Computed values

When bismuth-site germanium in hexagonal Ba1 Bi1 Cu1 (#194) (1 in 8) is calculated with PET-MAD-S 1.6 (machine-learned potential), the substitution energy is 0.72 eV. When Se substituting for Sb (site 1 of 4) in In3AlAs2Sb2 (Cm) (1 in 8) is calculated with PBEsol+D3(BJ) (remark: doubtful: it includes the strain energy of another functional's geometry), the substitution energy is -0.45 eV. We ran PET-OMAD-S (machine-learned potential) on lead-site antimony (site 2 of 3) in monoclinic Pb3 S4 Sn1 (#11) (1 in 12) and found that its substitution energy is 0.93 eV. When substitutional lutetium in tetragonal Pt (platinum) (#139) (1 in 36) is calculated with r2SCAN meta-GGA, the substitution energy is -4.22 eV. When selenium-site antimony in triclinic Ir1 P1 S3 Se1 (#2) (1 in 6) is calculated with r²SCAN+D3(BJ), the substitution energy is 1.29 eV. When In substituting for Zn in Ni6Zn2N (P4/mmm) (1 in 8) is calculated with GGA-PBEsol, the substitution energy is 0.34 eV. We ran MS-PBEl on phosphorus-site sulfur (next to 1 Al and 3 Ga) in rhombohedral Al3 Ga2 N3 P2 (#160) (1 in 8) (remark: doubtful: it includes the strain energy of another functional's geometry) and found that its substitution energy is -0.44 eV. We ran r2SCAN meta-GGA on tellurium-site antimony (site 3 of 5) in low-temperature triclinic iridium ditelluride (1 in 30) and found that its substitution energy is 0.27 eV. When arsenic-site tellurium (site 1 of 2) in monoclinic As2 B4 P1 Sb1 (#8) (1 in 12) is calculated with GGA-PBEsol, the substitution energy is 2.24 eV. When Zn substituting for Al (6-fold site) in Cu2Al3 (P-3m1) (1 in 18) is calculated with r²SCAN+SOC, the substitution energy is -0.10 eV. When aluminum-site indium in trigonal Al2 Co2 Si1 (#164) (1 in 12) is calculated with DFT-LDA (remark: doubtful: it includes the strain energy of another functional's geometry), the substitution energy is 1.27 eV. We ran r²SCAN+rVV10 on V substituting for Se (site 1 of 2) in ε-InSe (P-6m2) (1 in 16) and found that its substitution energy is 3.62 eV. We ran PET-OMat-S+D3(BJ) (machine-learned potential) on Te substituting for Bi in Cs2Rb2HgBi2 (R-3m) (1 in 8) and found that its substitution energy is -1.12 eV. When Zr substituting for Ca in Ca4AlSn3 (C2/c) (1 in 16) is calculated with PET-OMAD-S (machine-learned potential), the substitution energy is 1.02 eV. When As substituting for Bi in NiBi2 (Pa-3) (1 in 16) is calculated with HSE06 hybrid DFT (remark: doubtful: it includes the strain energy of another functional's geometry), the substitution energy is -0.04 eV. When tellurium-site sulfur in tetragonal I1 Pd1 Te1 (#131) (1 in 8) is calculated with PET-OMat-S (machine-learned potential), the substitution energy is 0.49 eV. We ran vdW-DF2 on tin-site lutetium in rock-salt tin selenide (1 in 16) (remark: doubtful) and found that its substitution energy is -2.51 eV. When Cd substituting for Al (4-fold site) in Ca2Al2O5 (Ima2) (1 in 8) is calculated with DFT-LDA (remark: doubtful: it includes the strain energy of another functional's geometry), the substitution energy is 7.44 eV. When copper-site zinc in monoclinic Cu1 La2 Pd2 (#12) (1 in 6) is calculated with HSE06 hybrid DFT (remark: doubtful: it includes the strain energy of another functional's geometry), the substitution energy is -0.56 eV. When vanadium-site tantalum in rhombohedral Cr1 V3 Zr2 (#166) (1 in 12) is calculated with rVV10 (remark: doubtful: it includes the strain energy of another functional's geometry), the substitution energy is 0.15 eV. When Pd substituting for Cu in BaNiCu2 (R-3m) (1 in 16) is calculated with GGA-PBEsol, the substitution energy is -0.67 eV. When silicon-site gallium in cubic Mg1 Rh1 Ru1 Si1 (#216) (1 in 8) is calculated with PET-OMAD-S (machine-learned potential), the substitution energy is 0.88 eV. We ran HSE06 hybrid DFT on silver-site gold (4-fold site) in orthorhombic Ag3 Al4 Sr2 Zn1 (#21) (1 in 9) and found that its substitution energy is -0.97 eV. When vanadium-site yttrium in trigonal C1 V2 (#164) (1 in 18) is calculated with GGA-PBEsol, the substitution energy is 2.85 eV.